Computed values

DFT-r2SCAN predicts that RuPtZnAl (F-43m) has a lattice parameter a of 6.011 Å, a density of 11.88 g/cm3, an avg. NN distance r_NN of 2.603 Å and a minimum atomic pair distance r_min of 2.603 Å.

DFT (LDA) predicts that PdNiCuIn2 (P3m1) (remark: doubtful: it includes the strain energy of another functional's geometry) has a formation energy from the elements of -0.15 eV/atom.

DFT-PBEsol gives Ti3Te (Pm-3n) a formation energy from the elements of -0.42 eV/atom.

DFT-PBEsol predicts that neutral interstitial antimony (Sb_{i}) in In3GaSb4 (P-4m2) (supercell of 32 atoms) has a computed E_LUMO − E_HOMO of 0.000 eV.

DFT-PBEsol predicts that a magnesium-on-gallium substitution (Mg_{Ga}) in BiGaO3 (P2_1/c) (on 1 of 8 sublattice sites) has a computed widest band gap in the vicinity of the Fermi level of 2.737 eV and a computed E_LUMO − E_HOMO of 0.200 eV.

TPSS predicts that the neutral argon interstitial (Ar_{i}) in Li3As (P6_3/mmc) (supercell of 24 atoms, under arsenic-rich conditions) has a defect formation energy of 2.50 eV.

DFT-PBEsol gives Ni4Cu (C2/m) (remark: doubtful: it relaxed to a cell whose proportions differ from the given one's by over 8%) a DOS near E_F (about ±0.4 eV) of 1.413 states/eV per atom, a spin polarization around the Fermi energy of -55.17 %, a Voigt–Reuss–Hill shear modulus of 93.94 GPa, a Young's modulus (Voigt–Reuss–Hill average) of 246.3 GPa, a maximum atom-resolved spin moment of 0.603 μ_B and a ν_VRH of 0.311.

GAM predicts that neutral interstitial gallium (Ga_{i}) in Ga6Ge5 (R-3c) (supercell of 44 atoms) has a computed E_LUMO − E_HOMO of 0.000 eV.

AK13 predicts that a bismuth-on-tellurium substitution (Bi_{Te}) (next to 6 Li and 3 Na) in NaLiTe (P-62m) (with 5.56% bismuth) has a computed widest band gap in the vicinity of the Fermi level of 3.682 eV and a computed E_LUMO − E_HOMO of 0.000 eV.

DFT-PBEsol gives a neutral In-on-Ni antisite in LiZrNiIn (F-43m) (32-atom cell) (remark: doubtful: the moment doesn't fit the electron count, so bands are partly filled on this k-mesh) a net spin magnetic moment per cell of 1.571 μ_B and a maximum atom-resolved spin moment of 0.130 μ_B.

HSE12 gives the (100) surface of CdZn4SSe4 (I-4m2) (6.0 Å film) a computed energy gap of 2.87 eV.

DFT-PBEsol gives MgHgAs (P-1) a density of 6.804 g/cm3, an avg. NN distance r_NN of 2.610 Å and an average distance from Mg to its 9 nearest neighbors of 3.044 Å.

DFT-r2SCAN predicts that Te substituting for Co in delafossite PdCoO2 (R-3m) (1 in 7) has a lattice parameter a of 2.890 Å, a c-axis lattice parameter of 18.07 Å, an average bond length at the dopant site (6 nearest neighbors) of 2.096 Å and a ΔV_atom/V_atom of 6.475 %.

DFT-r2SCAN predicts that Pt5SSe9 (P3m1) (remark: doubtful) has a DOS near E_F (about ±0.4 eV) of 0.211 states/eV per atom.

DFT-HSE06 predicts that Ca2CdAsBi (Cmc2_1) has a lattice parameter a of 4.495 Å, a unit-cell parameter b of 16.63 Å, a c-axis lattice parameter of 7.724 Å, a density of 5.482 g/cm3, an avg. NN distance r_NN of 2.872 Å and a minimum atomic pair distance r_min of 2.720 Å.

DFT-HSE06 gives Pb4SO7 (R3) a computed energy gap of 0.00 eV.